compound  symmetry  system  theory  ΔV/V_0 [%]
AlGaBP3  P3m1, no. 156  pressurized to 4 GPa  DFT (r2SCAN)  -3.599
TiSi3C4  P3m1, no. 156  pressurized to 5 GPa  DFT (r2SCAN)  -2.278
MAX-phase V2CGe  -  pressurized to 6 GPa  DFT (r2SCAN)  -2.815
Ag2RbFrTe2  P-3m1, no. 164  pressurized to 4.5 GPa  hybrid DFT (HSE06)  -14.15